1. AuInSn2 (P4mm): r²SCAN average DOS within approximately ±0.2 eV of the Fermi level 0.413 states/eV per atom
2. MgIrSb (F-43m): PBEsol average DOS within approximately ±0.2 eV of the Fermi level 0.592 states/eV per atom, Fermi-surface average of vF 6.904 10⁵ m/s, polycrystalline shear modulus in the Voigt-Reuss-Hill approximation 39.12 GPa, VRH Young's modulus 105.9 GPa, C11 169.6 GPa, C12 95.66 GPa
3. MAX-phase Nb2GaC, +1.6% biaxial strain in the (10-10) plane: r2SCAN+D3(BJ)-ATM average DOS within approximately ±0.2 eV of the Fermi level 0.421 states/eV per atom, strain energy per atom 7.948 meV atom⁻¹, mean in-plane stress (negative in compression) 5.526 GPa
4. LuMnNO (P4/mmm): PBEsol (remark: not the ground state) average DOS within approximately ±0.2 eV of the Fermi level 0.230 states/eV per atom, Fermi-surface average of vF 5.138 10⁵ m/s, spin polarization around the Fermi energy -7.17 %, polycrystalline shear modulus in the Voigt-Reuss-Hill approximation 111.8 GPa, VRH Young's modulus 273.1 GPa, C11 293.1 GPa